{"compound": "InSb4F13", "space_group": "I-4, tetragonal", "method": "r2SCAN meta-GGA", "electron occupation of the 5s subshell per indium atom": 1.9, "VBM-referenced center of mass of the occupied In 5s partial DOS [eV]": -0.53, "electron occupation of the 5p subshell per indium atom": 0.3, "VBM-referenced center of mass of the occupied In 5p partial DOS [eV]": -4.29, "electron occupation of the 5s subshell per antimony atom": 1.7, "VBM-referenced center of mass of the occupied Sb 5s partial DOS [eV]": -5.77}
{"compound": "La5InGa4", "space_group": "P4/mmm, tetragonal", "method": "r2SCAN meta-GGA", "electron occupation of the 5p subshell per indium atom": 1.9, "band center ε_5p − EF of occupied In states [eV]": -1.42, "electron occupation of the 4s subshell per gallium atom": 1.2, "band center ε_4s − EF of occupied Ga states [eV]": -5.89, "electron occupation of the 4p subshell per gallium atom": 1.9, "band center ε_4p − EF of occupied Ga states [eV]": -1.43}
{"compound": "cubic perovskite LaCuO3", "method": "r2SCAN meta-GGA", "electron occupation of the 2p subshell per oxygen atom": 4.9, "VBM-referenced center of mass of the occupied O 2p partial DOS [eV]": -2.99}
{"compound": "GaMoO4", "space_group": "I41md", "method": "r2SCAN+U", "electron occupation of the 2p subshell per oxygen atom": 4.9, "VBM-referenced center of mass of the occupied O 2p partial DOS [eV]": -3.02}